We ran revPBE+D3(BJ) on orthorhombic MgCd3S2Se2 in Amm2, no. 38 and found that its harmonic mean of the directional hole effective masses is 0.321 m₀. When cubic K2AgAlCl6 in Fm-3m, no. 225 (-0.8% biaxial strain parallel to (001)) is calculated with DFT (PBE) (remark: doubtful), the harmonic mean of the directional hole effective masses is 0.996 m₀. We ran DFT (PBE) on Ta3SbO10 in Pm and found that its harmonic mean of the directional hole effective masses is 2.358 m₀. When trigonal ordered Cd0.5Zn0.5S in P3m1, no. 156 (+4.5% biaxial strain parallel to (0001)) is calculated with GLLB-SC, the harmonic mean of the directional hole effective masses is 0.618 m₀. When monoclinic ordered Ge0.25Si0.75O2 in C2, no. 5 (-1% biaxial strain parallel to (001)) is calculated with r2SCAN meta-GGA, the harmonic mean of the directional hole effective masses is 2.429 m₀. When a sheet of InS is calculated with GLLB-SC, the harmonic mean of the directional hole effective masses is 0.618 m₀. When cubic tripotassium bismuthide in Fm-3m, no. 225 (at p = 2 GPa) is calculated with DFT-LDA (remark: doubtful), the harmonic mean of the directional hole effective masses is 0.729 m₀. When TlSbO3 in R-3 is calculated with DFT (PBEsol), the harmonic mean of the directional hole effective masses is 1.063 m₀. We ran r2SCAN meta-GGA on monoclinic Ge2Sn3SiN8 in Pm, no. 6 (remark: doubtful) and found that its harmonic mean of the directional hole effective masses is 2.018 m₀. We ran WC on a two-dimensional crystal of Bi2Te2Se (biaxial in-plane strain ε = +1.6%) and found that its harmonic mean of the directional hole effective masses is 0.573 m₀. When Sc2SbFeO6 in Cm is calculated with DFT (PBE) (remark: doubtful), the harmonic mean of the directional hole effective masses is 1.453 m₀. When SnC2Si9 in P3 (+2% biaxial strain in the (0001) plane) is calculated with GFN1-xTB (tight binding), the harmonic mean of the directional hole effective masses is 0.848 m₀, the strain-induced change in total energy is 10.78 meV/atom and the mean in-plane normal stress in the tension-positive convention is 4.621 GPa. We ran LAK on cubic PbHfO3 in Pm-3m (remark: doubtful) and found that its harmonic mean of the directional hole effective masses is 1.596 m₀. We ran PBE+D3 on a two-dimensional crystal of Sn3S4Se2 and found that its harmonic mean of the directional hole effective masses is 0.403 m₀. When monoclinic CuInBr4 in C2/m, no. 12 (at p = 1.5 GPa) is calculated with PBE+D3(BJ) (remark: doubtful), the harmonic mean of the directional hole effective masses is 1.716 m₀. We ran DFT (PBEsol) on trigonal ordered Sc0.5Ga0.5N in P3m1, no. 156 (keeping the InGaN2 lattice) (remark: doubtful) and found that its harmonic mean of the directional hole effective masses is 0.871 m₀.